First-principles data

| formula | case | theory | remark | result |
|---|---|---|---|---|
| CHCHCHCCH + O → CHCCHCHC + OH reaction with all species adsorbed on Ru(10-11) | - | harmonic transition-state theory on RPBE//rev-vdW-DF2 | - | log10 of the forward rate constant in s⁻¹ at 200 °C, per site at unit coverages 0.6; log10 of the forward rate constant in s⁻¹ at 300 °C, per site at unit coverages 2.8; log10 of the forward rate constant in s⁻¹ at 400 °C, per site at unit coverages 4.4; log10 of the reverse rate coefficient in s⁻¹ per surface site at 300 °C, for unit coverages of the reacting species 4.3 |
| dissociation of adsorbed NH3 into adsorbed NH2 and H on Cl-precovered Mo(110) (5.3 Cl atoms per nm²) | cell cross-section 1.12 nm^2 | harmonic transition-state theory on RPBE//rev-vdW-DF2 | the layer rearranges into a higher form than its reference, and a lower one may exist | log10 of the forward rate constant in s⁻¹ at 200 °C 2.7; log10 of the forward rate constant in s⁻¹ at 300 °C 4.4; log10 of the forward rate constant in s⁻¹ at 400 °C 5.6; log10 of the reverse rate coefficient in s⁻¹ per surface site at 300 °C, for unit coverages of the reacting species 0.5 |
| reaction IrCp(CO)* → Ir(Cp)* + CO* on Ir(211) | - | harmonic transition-state theory on r2SCAN+rVV10//rev-vdW-DF2 | the same calculation in rev-vdW-DF2 missed its lab check on barriers | log10 of the forward rate constant in s⁻¹ at 200 °C 7.1; log10 of the forward rate constant in s⁻¹ at 300 °C 8.1; log10 of the forward rate constant in s⁻¹ at 400 °C 8.9; log10 of the reverse rate coefficient in s⁻¹ per surface site at 300 °C, for unit coverages of the reacting species 3.5 |
| dissociation of adsorbed CHOH into adsorbed CH and OH on the Si-terminated Mo5Si3(110) surface | - | harmonic transition-state theory on RPBE//rev-vdW-DF2 | - | log10 of the forward rate constant in s⁻¹ at 200 °C 12.8; log10 of the forward rate constant in s⁻¹ at 300 °C 12.8; log10 of the forward rate constant in s⁻¹ at 400 °C 12.9; log10 of the reverse rate coefficient in s⁻¹ per surface site at 300 °C, for unit coverages of the reacting species -0.6 |
| reaction SiC* → C* + Si* on Al-terminated γ-TiAl(110) | - | harmonic transition-state theory on rev-vdW-DF2 | this method missed its lab check on barriers | log10 of the forward rate constant in s⁻¹ at 200 °C 5.5; log10 of the forward rate constant in s⁻¹ at 300 °C 6.8; log10 of the forward rate constant in s⁻¹ at 400 °C 7.7; log10 of the reverse rate coefficient in s⁻¹ per surface site at 300 °C, for unit coverages of the reacting species 11.2 |
| the reaction RhCl(CO)2* + H* → Rh(CO)2* + HCl* on Al/Rh-terminated RhAl(110) | - | harmonic transition-state theory on optB88-vdW//rev-vdW-DF2 | the same calculation in rev-vdW-DF2 missed its lab check on barriers; only an estimate, as no saddle converged | log10 of the forward rate constant in s⁻¹ at 200 °C, per site at unit coverages -3.9; log10 of the forward rate constant in s⁻¹ at 300 °C, per site at unit coverages -0.7; log10 of the forward rate constant in s⁻¹ at 400 °C, per site at unit coverages 1.5; log10 of the reverse rate coefficient in s⁻¹ per surface site at 300 °C, for unit coverages of the reacting species 3.7 |
| the reaction TaCl3* → TaCl2* + Cl* on Si-terminated TaSi2(10-12) | - | harmonic transition-state theory on rev-vdW-DF2 | this method missed its lab check on barriers; the surface itself rearranges; the saddle is mainly another motion than the bond's breaking | log10 of the forward rate constant in s⁻¹ at 200 °C 8.3; log10 of the forward rate constant in s⁻¹ at 300 °C 9.1; log10 of the forward rate constant in s⁻¹ at 400 °C 9.6 |
| SiBrCl3* → SiCl3* + Br* on the Si-terminated C54-TiSi2(111) surface | - | harmonic transition-state theory on rev-vdW-DF2 | this method missed its lab check on barriers | log10 of the forward rate constant in s⁻¹ at 200 °C 8.0; log10 of the forward rate constant in s⁻¹ at 300 °C 8.8; log10 of the forward rate constant in s⁻¹ at 400 °C 9.4; log10 of the reverse rate coefficient in s⁻¹ per surface site at 300 °C, for unit coverages of the reacting species 0.4; log10 of the probability of reaction per surface impingement from the gas at 300 °C -4.5 |
| reaction (EtCp)* → cyclo[C(CHCH3)CHCHCHCH]* + H* on Ru/Si-terminated CsCl-type RuSi(110) | - | harmonic transition-state theory on r2SCAN+rVV10//rev-vdW-DF2 | the same calculation in rev-vdW-DF2 missed its lab check on barriers | log10 of the forward rate constant in s⁻¹ at 200 °C 8.3; log10 of the forward rate constant in s⁻¹ at 300 °C 9.2; log10 of the forward rate constant in s⁻¹ at 400 °C 9.9; log10 of the reverse rate coefficient in s⁻¹ per surface site at 300 °C, for unit coverages of the reacting species 10.0 |
| SiHF3(ads) → SiF3(ads) + H(ads) on Si-terminated tetragonal MoSi2(112) | - | harmonic transition-state theory on optB88-vdW//rev-vdW-DF2 | the same calculation in rev-vdW-DF2 missed its lab check on barriers | log10 of the forward rate constant in s⁻¹ at 200 °C 4.9; log10 of the forward rate constant in s⁻¹ at 300 °C 6.1; log10 of the forward rate constant in s⁻¹ at 400 °C 6.9; log10 of the reverse rate coefficient in s⁻¹ per surface site at 300 °C, for unit coverages of the reacting species -1.8; log10 of the probability of reaction per surface impingement from the gas at 300 °C -6.7 |
| NiCl* + H* → Ni* + HCl* on NiAl(110) (mixed Al/Ni termination) | - | harmonic transition-state theory on r2SCAN+rVV10//rev-vdW-DF2 | the same calculation in rev-vdW-DF2 missed its lab check on barriers; only an estimate, as no saddle converged | log10 of the forward rate constant in s⁻¹ at 200 °C, per site at unit coverages -4.8; log10 of the forward rate constant in s⁻¹ at 300 °C, per site at unit coverages -1.3; log10 of the forward rate constant in s⁻¹ at 400 °C, per site at unit coverages 1.1; log10 of the reverse rate coefficient in s⁻¹ per surface site at 300 °C, for unit coverages of the reacting species 13.1 |
| the reaction OCHC(O)O* + O* → OC(O)CO* + OH* on Cu(111) | - | harmonic transition-state theory on rev-vdW-DF2 | this method missed its lab check on barriers | log10 of the forward rate constant in s⁻¹ at 200 °C, per site at unit coverages 6.8; log10 of the forward rate constant in s⁻¹ at 300 °C, per site at unit coverages 7.8; log10 of the forward rate constant in s⁻¹ at 400 °C, per site at unit coverages 8.6; log10 of the reverse rate coefficient in s⁻¹ per surface site at 300 °C, for unit coverages of the reacting species 8.2 |